{"compound": "amorphous In-Zn oxide (In:Zn = 2:1)", "system": "O atom (of a hydroxyl; neighbours In at 2.16 Å (which has 6 O), In at 2.30 Å (6 O); H at 0.984 Å; 0.98 Å from the defect) at interstitial H (charge -1; as a hydroxyl; nearest metals Zn at 2.2 Å, In at 2.6 Å, Zn at 2.9 Å, In at 3.1 Å and In at 3.1 Å)", "method": "LAK on r2SCAN geometries", "remark": "such values missed their lab check; a learned potential made the glass; the structure isn't a minimum in HSE06; it may ionize in a larger cell; metals trap two of the electrons, and in HSE06 such forms are almost never as stable as charge +1; includes a lasting rearrangement of the glass", "quadrupole coupling C_Q of ¹⁷O [MHz]": -6.64, "field-gradient asymmetry η": 0.50}
{"compound": "3C-SiC", "space_group": "F-43m", "system": "Al on Si's site, charge -1, no free-carrier scattering, 1e20 defects/cm³", "method": "HSE06 (partly with r2SCAN force constants) + T-matrix and Boltzmann transport", "remark": "the same calculation in r2SCAN missed its lab check on dopants that give free carriers; the defect's scattering is probably a little low", "lattice thermal conductivity at 300 K (free paths limited by boundaries to 20 nm) [W/(m K)]": 37.1, "lattice thermal conductivity at 300 K (free paths limited by boundaries to 100 nm) [W/(m K)]": 106, "lattice thermal conductivity at 300 K (free paths limited by boundaries to 1000 nm) [W/(m K)]": 249}